{"formula": "Ca4BiSe2I", "sg": "I4/mmm", "xc": "DFT-LDA", "calculated bandgap energy [eV]": 0.84}